Task: estimate the PBEsol result for Ru₄₈Al₁₂O₄₀ in the amorphous state (liquid-quenched) (remark: its elements have begun to separate, so it may depend on the cell's size; a learned potential made the glass).
Answer: density 7.88 g/cm³

Task: estimate the rev-vdW-DF2 result for solid Cr(C8H12BN)(CO)3 (C8H12BN has SMILES C1=CB2CCCCN2C=C1) (molecular solid crystallizing in P21/c, primitive cell containing 4 formula units).
Answer: density 1.581 g/cm³, lattice constant along the unique axis 11.032 Å and lowest optical phonon wavenumber at Γ 34 cm-1

Task: estimate the PBEsol result for randomly distributed In_Ta substitutional defects in tantalum metal (Ta) (Im3̄m) (12.0 for every 100 atomic sites of the perfect crystal).
Answer: density 16.0 g/cm³ and volume change from the perfect crystal with as many sites (uncertain by 0.5 points or more) 2.3 %

Task: estimate the r2SCAN+rVV10 result for polar orthorhombic (Pca21) HfO2 with Mg on 3.12% of the cation sites and Ta on 6.25% of the cation sites (stress-free, one quasi-random Hf29Ta2MgO64 cell).
Answer: density 10.389 g/cm³ and effective polar phonon frequency 310 cm-1

Task: estimate the r2SCAN result for a-Sn-Zn-O with an Sn:Zn atomic ratio of 1:1 (remark: a learned potential made the glass; this method missed its lab check).
Answer: density 6.20 g/cm³

Q: What does rev-vdW-DF2 give for solid Fe(C8H18N3)2(tmeda) (C8H18N3 has SMILES CC(C)(C)N=N[N-]C(C)(C)C) (molecular solid crystallizing in C2/c, primitive cell containing 2 formula units)?
A: The density is 1.155 g/cm³ and the lattice constant along the unique axis is 16.579 Å.

Task: estimate the rev-vdW-DF2 result for solid Ga2(C5H4N)2(Me)4 (C5H4N has SMILES [c-]1ccccn1) (molecular crystal, space group C2/c, 4 formula units per primitive cell, an ordered model of a disordered crystal).
Answer: density 1.541 g/cm³, lattice constant along the unique axis 16.709 Å and lowest optical phonon wavenumber at Γ 10 cm-1

Q: What does PBEsol give for randomly placed Ru atoms on Ni sites in NiAl (Pm-3m) (11.8 per 100 lattice sites, or 24% of the Ni sites)?
A: The density is 6.55 g/cm³ and the volume change from the perfect crystal with as many sites (uncertain by 0.5 points or more) is 3.9 %.

Task: estimate the PBEsol result for randomly distributed Ar_Sc substitutional defects in scandium trialuminide (Al₃Sc) (Pm3̄m) (defect-to-lattice-site ratio 5.8:100, corresponding to 23% of the scandium positions) (remark: many defects may have changed form on relaxing).
Answer: density 2.92 g/cm³ and volume change from the perfect crystal with as many sites (uncertain by 0.5 points or more) 4.7 %

Task: estimate the rev-vdW-DF2 result for solid Al2(CH2SiMe3)4(OSiMe3)2 (CH2SiMe3 has SMILES C[Si](C)(C)[CH2-]) (hypothetical P1̄ molecular crystal with 2 formula units in the primitive cell, packing taken from the In analog).
Answer: density 1.044 g/cm³

Task: estimate the r2SCAN+rVV10 result for polar Pca2₁ ZrO₂ with anion-site C at 1.56% and charge-compensating O vacancies at 1.56% of the O sites (Zr₃₂CO₆₂ periodic cell, no epitaxial constraint, relaxed lattice).
Answer: density 5.980 g/cm³ and effective polar phonon frequency 292 cm-1